crystal, case, method, remark, result
Mo(N(CH3)2)4 adsorbed on Mo(321) precovered with 5.4 CH3 per nm², 1.67 nm² cell, optB88-vdW//rev-vdW-DF2, "the same calculation in rev-vdW-DF2 missed its lab check on clean surfaces; the layer rearranges into a higher form than its reference, and a lower one may exist; the search may have missed a lower arrangement of the layer", adsorption energy E_ads (negative = bound) -2.23 eV
"AlMe2(OiPr) adsorbed on hydroxylated monoclinic HfO2(001), with 7.6 bridging OH per nm²", "coverage 0.95 per nm², intact", RPBE-D3//r2SCAN+rVV10, "not checked against measurements; counts from the monomer, though the vapour can be largely dimers", adsorption energy (negative if bound) -2.22 eV
Ru(cod)(CO)3 adsorbed on Ru(0001) precovered with 7.5 CO per nm², "1.59 nm² cell, cod: 1,5-cyclooctadiene", optB88-vdW//rev-vdW-DF2, the same calculation in rev-vdW-DF2 missed its lab check on clean surfaces; a ligand is bound by another atom than usual, adsorption energy E_ads (negative = bound) -3.28 eV; adsorption energy relative to that on the clean surface (positive = destabilized) 0.66 eV
Rh(EtCp)(CO)2 adsorbed on Rh(111) precovered with 10.2 O per nm², 1.57 nm² cell, rev-vdW-DF2, this method missed its lab check on clean surfaces, adsorption energy E_ads (negative = bound) -2.43 eV
adsorbed PF3 on the mixed Ru/Si-terminated (110) surface of CsCl-type RuSi with a precoverage of 14.4 Si atoms per nm², 0.97 nm² cell, RPBE//rev-vdW-DF2, the same calculation in rev-vdW-DF2 missed its lab check on clean surfaces; an adsorbed state may be short-lived, adsorption energy E_ads (negative = bound) 0.10 eV
adsorbed SiH2Cl2 on the silicon-terminated (110) surface of Mo3Si already bearing 3.7 N(CH3)2 per square nanometer, 1.35 nm² cell, r2SCAN+rVV10//rev-vdW-DF2, "the same calculation in rev-vdW-DF2 missed its lab check on clean surfaces; the layer rearranges into a higher form than its reference, and a lower one may exist; the search may have missed a lower arrangement of the layer", adsorption energy E_ads (negative = bound) -1.44 eV
"SiF4 adsorbed on fluorinated anatase TiO2(101), with 5.2 terminal F and 5.2 bridging F per nm²", "coverage 0.86 per nm², intact", RPBE-D3//r2SCAN+rVV10, not checked against measurements, adsorption energy (negative if bound) -0.21 eV
PH3 adsorbed on Al-terminated NiAl(100), -, RPBE//rev-vdW-DF2, the same calculation in rev-vdW-DF2 missed its lab check, adsorption energy E_ads (negative = bound) -0.47 eV
adsorbed CH3 on the aluminum-terminated (110) surface of Al3Ta already bearing 3.6 N(CH3)2 per square nanometer, 1.4 nm² cell, optB88-vdW//rev-vdW-DF2, the same calculation in rev-vdW-DF2 missed its lab check on clean surfaces, adsorption energy E_ads (negative = bound) -2.05 eV; adsorption energy relative to that on the clean surface (positive = destabilized) 0.09 eV
SiH2Cl2 adsorbate on a tetragonal WSi2(112) slab with Si termination and a pre-existing O adlayer of 12.9 atoms nm⁻², 1.24 nm² cell, RPBE//rev-vdW-DF2, the same calculation in rev-vdW-DF2 missed its lab check on clean surfaces; the surface itself rearranges; may include a further rebuilding of the surface, adsorption energy E_ads (negative = bound) 0.25 eV; adsorption energy relative to that on the clean surface (positive = destabilized) 0.08 eV
"RuCp2 adsorbed on GaN(10-10), with one F on each top Ga and one H on each top N", "coverage 1.01 per nm², intact", rev-vdW-DF2//r2SCAN+rVV10, "not checked against measurements; the gap nearly closes, so it's sensitive to the cell and method", adsorption energy (negative if bound) -0.48 eV
atomic F adsorbed on Si-terminated PtSi(011) (axes b < a < c) precovered with 5.1 F per nm², 1.58 nm² cell, optB88-vdW//rev-vdW-DF2, the same calculation in rev-vdW-DF2 missed its lab check on clean surfaces; the surface itself rearranges, adsorption energy E_ads (negative = bound) -4.79 eV; adsorption energy relative to that on the clean surface (positive = destabilized) 0.87 eV